Computed values

According to hybrid DFT (HSE06), MgBe2S3 (R3m) has a formation energy per atom of -1.2 eV atom⁻¹.
According to Boltzmann equation in PET-MAD, on a structure that the potential relaxed and DFT didn't, CuCd2GaS4 (I-42m, #121) (temperature: 300) has a coherence fraction κ_C/κ_L at 300 K (MLIP, BTE) of 2.56 %, a MLIP-BTE ratio of four-phonon to total scattering for heat-conducting modes at T = 300 K of 19.2 %, a phonon MFP at 50% of cumulative κ_L at 300 K from the Boltzmann transport equation with an MLIP of 94.3 nm, a κ_L along a at 300 K (MLIP, BTE) of 4.79 W/(m·K), a b-axis lattice thermal conductivity at 300 K (machine-learned interatomic potential, phonon BTE) of 4.79 W/(m·K) and a phonon thermal conductivity along the c axis at 300 K from the BTE with an ML potential of 4.85 W/(m·K).
At the Boltzmann equation in PET-MAD, on a structure that the potential relaxed and DFT didn't level, MgPdO3 (R-3, #148) (temperature: 300) shows a mean phonon thermal conductivity κ_ph at 300 K from the Peierls-Boltzmann equation with a learned interatomic potential of 20.27 W/(m·K), a MLIP-BTE lattice thermal conductivity κ_L in the best-conducting direction at 300 K of 22.40 W/(m·K), a κ_L along the lowest-κ direction at 300 K (MLIP, BTE) of 16.03 W/(m·K), a lattice thermal conductivity anisotropy ratio κ_max/κ_min at 300 K (BTE, machine-learned potential) of 1.40, a MLIP-BTE average κ_lat at 300 K with no isotope scattering of 20.83 W/(m·K) and a phonon ⟨Γ/ω⟩ at 300 K (MLIP, BTE) of 0.86 %.
According to Boltzmann equation in the hybrid HSE06, CsRbGa2TaO5(AsO4) (P2_1, #4) (temperature: 300) has a directionally averaged HSE06 κ_L at 300 K of 0.88 W/(m·K), a smallest eigenvalue of κ_lat (HSE06, phonon BTE, T = 300 K) of 0.74 W/(m·K), a κ_L,max/κ_L,min at 300 K (HSE06, BTE) of 1.50, a phonon ⟨Γ/ω⟩ at 300 K (HSE06, BTE) of 6.95 % and a relative coherence contribution to the lattice thermal conductivity at 300 K (BTE, HSE06) of 51.12 %.